| formula | space group | case | functional | remark | result | lab value |
|---|---|---|---|---|---|---|
| monoclinic Mg$_{2}$GaPN$_{4}$ | #7 | - | DFT-r2SCAN | - | bulk modulus K 172 GPa | - |
| rhombohedral BiScS$_{3}$ | #161 | - | DFT-r2SCAN | - | largest principal value of the r2SCAN BTE lattice thermal conductivity tensor at 300 K 2.58 W m-1 K-1 | - |
| hexagonal ordered GaTe$_{0.25}$Se$_{0.75}$ | #186 | - | DD-r2SCANH with spin-orbit coupling | - | calculated bandgap 1.51 eV | - |
| tetragonal Nb$_{2}$Mo | #139 | - | r2SCAN+rVV10 | - | principal plasma energy ratio ħω_p,mid/ħω_p,max 1; solar absorptance α$_{s}$ (flat surface) 32 %; daylight transmittance at a film thickness of 10 nm 16 %; Q$_{LSP}$ (−ε′/ε″) at 633 nm 0.11; reflectance R at λ = 633 nm 60 %; polarization contrast in reflectance at 633 nm 1 points | - |
| monoclinic Bi$_{2}$O$_{2}$(C$_{4}$O$_{4}$) | #12 | - | DFT-HSE06 | - | calculated bandgap 3.51 eV | - |
| triclinic Mn$_{3}$Fe$_{3}$(PO$_{4}$)$_{4}$ | #2 | - | DFT-r2SCAN | the magnetic order is undecided | magnetic moment per atom 0.12 μB/atom | - |
| tetragonal Cu$_{2}$BeSiTe$_{4}$ | #121 | - | r2SCAN with independent particles and HSE06's gap, where absorption reaches 1 per μm | by direct transitions alone, 0.33 eV above the indirect gap | photon energy at which the absorption coefficient reaches 1 μm⁻¹ 1.16 eV | - |
| Cu3SbSe4 | I-42m | - | isotropic Eliashberg theory in r2SCAN | - | superconducting critical temperature T$_{c}$ from the isotropic Eliashberg equations 0.0 K | - |
| OsGa3 | P42/mnm | - | mBJ | - | calculated mBJ band gap 0.83 eV | - |
| orthorhombic NbWSe$_{4}$ | #59 | - | rev-vdW-DF2 | - | magnetic moment per atom 0.00 μB/atom | - |
| cubic calcium fluoride | - | - | HSE06, on the structure from r2SCAN, of the electrons alone, at long wavelengths | - | birefringence at the HSE06 level 0.000; index of refraction calculated with HSE06 1.455 | refractive index 1.434 (fluorspar, at 589 nm); CaF2 (Fm-3m): size of the birefringence 0.0025 (evaporated film, from columnar microstructure, optic axis normal to film) |
| rhombohedral Ni$_{2}$FeTi$_{3}$(PO$_{4}$)$_{6}$ | #146 | - | Boltzmann equation in r2SCAN+U | - | proportion of κ$_{lat}$ due to intermode phonon tunnelling at 300 K (Boltzmann transport, r²SCAN+U) 28.20 %; average phonon linewidth-to-frequency ratio at 300 K from the Boltzmann transport equation with r2SCAN+U 2.83 % | - |
| Zr3TiGe4O12 | Pm | - | r2SCANh | - | magnetic moment per atom 0.00 μB/atom | - |
| orthorhombic Nb$_{3}$Pd | #65 | - | r2SCAN, for the best-conducting or the mean polarisation | - | energy of the lowest-lying plasmon mode for the most conducting or the mean polarization 11.98 eV | - |
| chalcopyrite BeSnAs$_{2}$ | - | - | PBEsol, with the gap widened to HSE06's | - | electronic part of the relative permittivity after widening the bandgap to that of HSE06 11.5; total (electronic + ionic) dielectric constant with the gap shifted to that of HSE06 13.3 | - |
| monoclinic LiNi$_{3}$O$_{4}$ | #12 | - | DFT-HSE06 | - | calculated bandgap 1.84 eV | - |
| tetragonal ThRu$_{2}$Ge$_{2}$ | #139 | - | rev-vdW-DF2 | - | ρ 10.57 g cm⁻³; E$_{hull}$ (compound itself excluded from the hull) -38 meV atom⁻¹; density of states at the Fermi level 0.51 per eV per atom | - |
| rock-salt HfN | Fm-3m | - | Ziman's formula (on r2SCAN's electron-phonon coupling, with PBEsol's spin-orbit correction) | - | temperature coefficient of the phonon-limited resistivity at 300 K (r2SCAN, with any spin-orbit correction) 0.399 % per K | - |
| hexagonal InNbS$_{2}$(0001) surface | #187 | - | DFT-r2SCAN | - | electron work function 3.71 eV | - |
| orthorhombic SrPt$_{3}$O$_{6}$ | #65 | - | r2SCAN+rVV10 | - | formation enthalpy -1.21 eV atom⁻¹ | - |
| Ga4Sb2S9 | P-3c1 | - | DFT-HSE06 | - | cell volume per atom 20.5 Å³ per atom | - |
| tetragonal CrZrSbO$_{6}$ | #102 | - | r2SCAN+U | - | bulk modulus K 213 GPa | - |
| Hf2Ag | I4/mmm | - | DFT-r2SCAN | - | formation enthalpy -0.10 eV atom⁻¹ | - |
| monoclinic Pb$_{2}$YSbO$_{6}$ | #15 | - | DFT-r2SCAN | - | largest principal value of the r2SCAN BTE lattice thermal conductivity tensor at 300 K 1.58 W m-1 K-1 | - |
| orthorhombic YMg$_{4}$Cu | #65 | - | DFT-r2SCAN | - | bulk modulus K 49 GPa | - |
| Y2MoRu3 | P63/mmc | - | r2SCAN+rVV10 | - | shear modulus 34 GPa; Young's modulus 96 GPa | - |
| orthorhombic CuPtO$_{2}$ | #47 | - | DFT-r2SCAN | - | cell volume per atom 11.9 Å³ per atom | - |
| trigonal Mg$_{3}$SeS$_{2}$ | #164 | - | r2SCAN+rVV10 | - | calculated Kane energy at the minimum direct band gap 0.40 eV | - |
| hexagonal LuPt$_{2}$Al | #194 | - | DFT-r2SCAN | - | cell volume per atom 18.0 Å³ per atom | - |
| La2InTe | P4/mmm | (102) surface | r2SCAN+rVV10 | - | specific surface energy 0.78 J m⁻² | - |
| orthorhombic Ni$_{3}$Rh$_{5}$ | #65 | - | DFT-PBEsol | - | max. atomic moment 0.60 μ_B; volume magnetization μ$_{0M}$ 0.33 T; magnitude of the spin polarisation of the Fermi-level density of states 0.00 %; energy of the lowest non-ferromagnetic order relative to the ferromagnetic state 7 meV per magnetic atom | - |
| C14 WBe$_{2}$ | #194 | - | r2SCAN, from the Fermi surface | - | ⟨ω$_{p}$⟩ 3.35 eV | - |